First-principles data

According to r2SCAN, the neutral point defect Vac_Pd (site 2 of 2) in Pd2AgB (R3m) (28-atom cell, from the pure elements) has an energy of formation of 1.9 eV. At the SG4 level, Ba3Pb5 (Cmcm) shows a density of electronic states g(E) within roughly 0.4 eV on either side of the Fermi level of 0.508 states/eV per atom. At the PBEsol level, Au substituting for Cu in HgBa2CuO4 (P4/mmm) (1 in 4) shows a density of electronic states g(E) within roughly 0.4 eV on either side of the Fermi level of 0.106 states/eV per atom. At the PBEsol level, Pb2CN2BrCl (Cm) shows a hole effective mass mh* harmonically averaged over directions of 0.604 m_0, a Hill-averaged shear modulus GH of 13.46 GPa, a polycrystalline Young's modulus (Hill) of 35.96 GPa, a highest Γ-point phonon frequency of the simulation cell of 1978 cm⁻¹, a formation energy referenced to the C2/m phases of Pb2CN2Cl2 and Pb2CN2Br2 of 2.849 meV/atom and a ν (Hill average) of 0.336. At the r2SCAN level, InGa5N3As3 (P3m1) shows a lattice constant a of 3.627 Å and a lattice parameter c of 18.29 Å. According to HSE06, the neutral point defect N_C (next to 6 Mo) in CrMo3C2N2 (P3m1) (32-atom cell) has a density of electronic states g(E) within roughly 0.4 eV on either side of the Fermi level of 0.303 states/eV per atom. According to r2SCAN+rVV10, a V6Fe7(10-11) slab (R-3m) (11.8 Å film) (remark: doubtful: it includes the strain energy of another functional's geometry) has a surface formation energy of 2.8 J m⁻². According to vdW-DF3-opt2, the neutral point defect Ta_Co (next to 2 Co, 2 Ir, 6 Ru and 2 Ta) in TaRu3IrCo3 (P-4m2) (32-atom cell) has a density of electronic states g(E) within roughly 0.4 eV on either side of the Fermi level of 1.161 states/eV per atom. According to r2SCAN, a Ti3Rh(001) slab (Cmcm) (8.8 Å film) has a density of electronic states g(E) within roughly 0.2 eV on either side of the Fermi level of 1.135 states/eV per atom. According to r2SCAN, the point defect Sc_Ga in V2GaC (P6_3/mmc) (1 in 8) has a density of electronic states g(E) within roughly 0.4 eV on either side of the Fermi level of 0.592 states/eV per atom. At the r2SCAN+rVV10 level, the neutral point defect Vac_Ag (4-fold site) in Ag2CoAlF7 weberite (44-atom cell, from the pure elements) (remark: doubtful: it includes the strain energy of another functional's geometry) shows an energy of formation of 0.3 eV. According to HSE12, a SrBiAs(001) slab (Cmcm) (8.7 Å film) (remark: doubtful: the cells may differ in a second way, such as a distortion that only some of them made, so their differences needn't come from the stated change) has a density of electronic states g(E) within roughly 0.2 eV on either side of the Fermi level of 0.245 states/eV per atom. According to HSE06, F substituting for O (4-fold site) in Ba2UCuO6 (I4/m) (1 in 18) has a theoretical gap between the highest occupied and lowest unoccupied levels of 0.413 eV, a total spin magnetic moment of the cell of 2 Bohr magnetons and a largest local magnetic moment (spin contribution) of 0.735 Bohr magnetons. According to PBEsol+DMFT, the neutral point defect P_Ru in RuFeP2 (Pmc2_1) (32-atom cell) has a highest long-lived on-site d-electron moment in the paramagnetic (PM) phase of 0.298 Bohr magnetons and a max. d-shell μ_inst of 1.659 Bohr magnetons. According to PBEsol, the point defect Re_Mn in Mn2Fe4PdNi5 (P2/m) (1 in 4) has a density of electronic states g(E) within roughly 0.4 eV on either side of the Fermi level of 0.973 states/eV per atom, a spin polarization near EF of -5.80 %, a total spin magnetic moment of the cell of 33 Bohr magnetons and a largest local magnetic moment (spin contribution) of 2.991 Bohr magnetons. At the r2SCAN level, a TiPo(10-10) slab (P6_3/mmc) (9.7 Å film) shows an average nearest-neighbor distance ⟨dNN⟩ of 2.759 Å, a vertical distance between the film's topmost and bottommost nuclei of 8.586 Å and a separation of the closest pair of atoms of 2.678 Å. At the HSE06 level, CrP (chromium phosphide) (I4_1md) shows a theoretical band gap of 0.0 eV. According to r2SCAN, TiRu5Si4 (P4/mmm) has a lattice constant a of 2.946 Å, a lattice parameter c of 14.69 Å, a density of 8.667 g/cm3, an average nearest-neighbor distance ⟨dNN⟩ of 2.536 Å and a separation of the closest pair of atoms of 2.516 Å. According to PBEsol, an In3P2As(100) slab (C2) (6.3 Å film) has an electron affinity (EA) of 4.6 eV. According to r2SCAN, B substituting for O (site 1 of 2) in Pb3O4 (P42/mbc) (1 in 16) has a total spin magnetic moment of the cell of 1 Bohr magnetons. At the SevenNet-l3i5 (machine-learned potential) level, the neutral point defect F_i in Bi3SbSe3Te3 (Cm) (30-atom cell, from the pure elements) (remark: doubtful: it includes the strain energy of another functional's geometry) shows an energy of formation of -2.0 eV. According to r2SCAN, the neutral point defect Cu_Ni (next to 3 Al, 3 Cu and 6 Ni) in Ni2CuAl4 (R3m) (28-atom cell) has a density of electronic states g(E) within roughly 0.4 eV on either side of the Fermi level of 0.411 states/eV per atom. At the PBEsol level, In substituting for Mn (6-fold site) in Mn2HfSnO6 (R3) (1 in 8) shows a substitution energy of 1.2 eV. At the HSE06 level, the neutral point defect Cu_i in BaSr2CrF8 (P-1) (36-atom cell, from the pure elements) shows an energy of formation of 3.3 eV. According to r2SCAN+rVV10, the point defect Br_S (site 4 of 4) in Pb6S4SeTe (Cm) (1 in 12) has a substitution energy of 0.0 eV. At the HSEsol level, a K2CuVS4(100) slab (Fddd) (6.7 Å film) shows a net magnetic moment μ of 0.2 μB per atom. According to r2SCAN, a neutral Zn-on-Ti antisite (site 1 of 2) in Ti4Pd5Zn (P4/mmm) (40-atom cell) has a density of electronic states g(E) within roughly 0.4 eV on either side of the Fermi level of 0.931 states/eV per atom. At the PET-OMat-S (machine-learned potential) level, the neutral point defect Vac_S (site 4 of 8) in Cd5Zn5S8Se2 (Cm) (40-atom cell, from the pure elements) shows an energy of formation of 2.4 eV. At the r2SCAN level, Ti4MnCu (P4/mmm) (remark: doubtful: a missing or small moment may come from starting with too little spin, or none) shows a density of electronic states g(E) within roughly 0.4 eV on either side of the Fermi level of 1.260 states/eV per atom. According to MVS, TiNbMnRu (P4mm) has a density of electronic states g(E) within roughly 0.2 eV on either side of the Fermi level of 0.260 states/eV per atom. At the PBEsol+U level, a VAlF5(001) slab (Immm) (7.6 Å film) shows a net magnetic moment μ of 0.4 μB per atom. According to SevenNet-l3i5 (machine-learned potential), Hf3Co2NiSi3 (P3m1) has a volume of 16 Å³ per atom.